Simulation summary

crystal, space group, method, spin moment of Lu [μB]
Lu, P63/mmc, B3LYP, 0.33